When Ag5Au2 [I4/mmm] (-1% biaxial strain in the (100) plane) is calculated with HSE06 (remark: doubtful: the k-mesh, or the interpolation on it, may be too coarse), the near-Fermi-level density of states (DOS, window half-width ≈ 0.2 eV) is 0.193 states/eV per atom. We ran PBEsol on Ag1 In2 P1 [Cmcm, no. 63] and found that its near-Fermi-level density of states (DOS, window half-width ≈ 0.2 eV) is 0.416 states/eV per atom. We ran AM05 on PbPtN [P42/mmc] and found that its near-Fermi-level density of states (DOS, window half-width ≈ 0.2 eV) is 0.347 states/eV per atom. When Ir2Co3 [I4/mmm] is calculated with vdW-DF-cx, the near-Fermi-level density of states (DOS, window half-width ≈ 0.2 eV) is 1.184 states/eV per atom, the spin polarization near the Fermi level is -30.09 % and the maximum spin magnetic moment on a single atom is 1.644 μ_B. We ran MS1 on gold (uniaxially strained by +1.2% along [110]) and found that its near-Fermi-level density of states (DOS, window half-width ≈ 0.2 eV) is 0.281 states/eV per atom and its ⟨vF⟩ is 13.51 10⁵ m/s. When Ca2 Ge1 In6 Si1 [Amm2, no. 38] is calculated with SCAN, the near-Fermi-level density of states (DOS, window half-width ≈ 0.2 eV) is 0.310 states/eV per atom. When Mo1 Se2 Te2 Zr1 [P-3m1, no. 164] is calculated with rev-vdW-DF2 (remark: doubtful), the near-Fermi-level density of states (DOS, window half-width ≈ 0.2 eV) is 0.567 states/eV per atom. We ran PBEsol on Lu3 S1 Se2 [Immm, no. 71] and found that its near-Fermi-level density of states (DOS, window half-width ≈ 0.2 eV) is 0.433 states/eV per atom. We ran HSE06 on Co1 Cu5 Pd3 Pt1 [Pmm2, no. 25] and found that its near-Fermi-level density of states (DOS, window half-width ≈ 0.2 eV) is 0.305 states/eV per atom, its spin polarization near the Fermi level is -9.79 % and its maximum spin magnetic moment on a single atom is 2.448 μ_B. When Ag1 Au6 Pt1 [I4/mmm, no. 139] ((110) biaxial strain, ε = +1.5%) is calculated with r²SCAN (remark: doubtful), the near-Fermi-level density of states (DOS, window half-width ≈ 0.2 eV) is 0.289 states/eV per atom and the strain energy Es is 2.583 meV/atom. When Fe2 Mn2 Pd3 [Imm2, no. 44] (sheared by +6.75% between the [100] and [010] axes) is calculated with HSE06, the near-Fermi-level density of states (DOS, window half-width ≈ 0.2 eV) is 0.296 states/eV per atom, the spin polarization near the Fermi level is -30.59 % and the maximum spin magnetic moment on a single atom is 3.869 μ_B. We ran PBEsol on Co1 Ir1 Si1 [P4/nmm, no. 129] and found that its near-Fermi-level density of states (DOS, window half-width ≈ 0.2 eV) is 1.170 states/eV per atom, its G_VRH is 88.01 GPa, its Young's modulus (Voigt–Reuss–Hill average) is 238.6 GPa, its second-order elastic constant C11 is 374.4 GPa, its second-order elastic constant C12 is 218.0 GPa and its second-order elastic constant C13 is 201.7 GPa. We ran SCAN on Ba2Sc2P2O [I4/mmm] and found that its near-Fermi-level density of states (DOS, window half-width ≈ 0.2 eV) is 0.566 states/eV per atom. When Ag2 Ba1 Pd1 [Cmcm, no. 63] ((100) biaxial strain, ε = -0.8%) is calculated with vdW-DF-cx, the near-Fermi-level density of states (DOS, window half-width ≈ 0.2 eV) is 0.366 states/eV per atom. We ran LDA on Al4 Co1 Cu4 Ni1 [Cm, no. 8] (3 GPa) and found that its near-Fermi-level density of states (DOS, window half-width ≈ 0.2 eV) is 0.510 states/eV per atom. We ran WC on B2 cobalt monosilicide ((001) biaxial strain, ε = -4.5%) and found that its near-Fermi-level density of states (DOS, window half-width ≈ 0.2 eV) is 0.573 states/eV per atom, its ⟨vF⟩ is 3.717 10⁵ m/s, its spin polarization near the Fermi level is 22.70 %, its maximum spin magnetic moment on a single atom is 0.374 μ_B and its ⟨σ∥⟩ (tension positive) is -1.351 GPa. When MgTiAg4 [Cmmm] (-0.75% uniaxial strain along [100]) is calculated with HSE06, the near-Fermi-level density of states (DOS, window half-width ≈ 0.2 eV) is 0.320 states/eV per atom, the strain energy Es is 0.503 meV/atom and the applied uniaxial stress (σ > 0 for tension) is -1.243 GPa. We ran PBEsol on Al4 Co3 Cu1 [Pmmm, no. 47] (same cell size and shape as Rh3CuAl4) and found that its near-Fermi-level density of states (DOS, window half-width ≈ 0.2 eV) is 0.551 states/eV per atom, its spin polarization near the Fermi level is 1.49 % and its maximum spin magnetic moment on a single atom is 0.423 μ_B. When Bi1 Ga1 Se2 Te1 [P3m1, no. 156] ((0001) biaxial strain, ε = +1.6%) is calculated with mBEEF, the near-Fermi-level density of states (DOS, window half-width ≈ 0.2 eV) is 0.042 states/eV per atom. We ran vdW-DF on Co2 Hf1 Si2 [I4/mmm, no. 139] (uniaxially strained by +3% along [110]) and found that its near-Fermi-level density of states (DOS, window half-width ≈ 0.2 eV) is 0.602 states/eV per atom. When Rb2RuF6 [P-3m1] is calculated with PBEsol, the near-Fermi-level density of states (DOS, window half-width ≈ 0.2 eV) is 0.855 states/eV per atom, the spin polarization near the Fermi level is -100 %, the G_VRH is 10.75 GPa, the Young's modulus (Voigt–Reuss–Hill average) is 28.22 GPa, the second-order elastic constant C11 is 47.10 GPa and the second-order elastic constant C12 is 21.08 GPa. When Ge2 Se1 Sn1 Te2 [P-3m1, no. 164] ((11-20) biaxial strain, ε = +3%) is calculated with OFR2, the near-Fermi-level density of states (DOS, window half-width ≈ 0.2 eV) is 0.032 states/eV per atom. When Ga1 In1 N2 [Cmmm, no. 65] is calculated with PBEsol, the near-Fermi-level density of states (DOS, window half-width ≈ 0.2 eV) is 0.576 states/eV per atom. We ran r2SCAN+rVV10 on Ag4 Lu1 [I4/m, no. 87] and found that its near-Fermi-level density of states (DOS, window half-width ≈ 0.2 eV) is 0.300 states/eV per atom. When Ba1 Ge2 Ir1 Pb1 [I4mm, no. 107] is calculated with PBEsol, the near-Fermi-level density of states (DOS, window half-width ≈ 0.2 eV) is 0.352 states/eV per atom, the G_VRH is 39.57 GPa, the Young's modulus (Voigt–Reuss–Hill average) is 102.6 GPa, the second-order elastic constant C11 is 153.0 GPa, the second-order elastic constant C12 is 44.57 GPa and the second-order elastic constant C13 is 55.33 GPa. When Cr1 Hf2 N4 Ti1 [Pmm2, no. 25] ((100) biaxial strain, ε = -1.6%) is calculated with r²SCAN, the near-Fermi-level density of states (DOS, window half-width ≈ 0.2 eV) is 0.356 states/eV per atom, the spin polarization near the Fermi level is 7.30 % and the maximum spin magnetic moment on a single atom is 2.650 μ_B. When Ag2 Sn3 Sr1 [P6/mmm, no. 191] is calculated with PBEsol, the near-Fermi-level density of states (DOS, window half-width ≈ 0.2 eV) is 0.350 states/eV per atom. We ran v2-sregTM on Ni1 Pt2 Si1 [Fmmm, no. 69] (remark: doubtful: the average over energy may be far from the value at the Fermi level itself, and can even change the other way) and found that its near-Fermi-level density of states (DOS, window half-width ≈ 0.2 eV) is 0.379 states/eV per atom. We ran PBEsol on Cs1 H6 Ru1 Tl1 [F-43m, no. 216] and found that its near-Fermi-level density of states (DOS, window half-width ≈ 0.2 eV) is 0.647 states/eV per atom. When Ba2 In1 Li6 [P-3m1, no. 164] (uniaxially strained by +3% along [0001]) is calculated with HSE06 (remark: doubtful: the k-mesh, or the interpolation on it, may be too coarse), the near-Fermi-level density of states (DOS, window half-width ≈ 0.2 eV) is 0.408 states/eV per atom, the strain energy Es is 0.967 meV/atom and the applied uniaxial stress (σ > 0 for tension) is 0.527 GPa. When Hf2TiTe6 [C2/m] (-2% biaxial strain in the (100) plane) is calculated with rev-vdW-DF2, the near-Fermi-level density of states (DOS, window half-width ≈ 0.2 eV) is 0.358 states/eV per atom, the strain energy Es is 4.051 meV/atom and the ⟨σ∥⟩ (tension positive) is -1.139 GPa. When Ge1 Ir4 La2 Pb3 [P-4m2, no. 115] is calculated with BLYP, the near-Fermi-level density of states (DOS, window half-width ≈ 0.2 eV) is 0.583 states/eV per atom.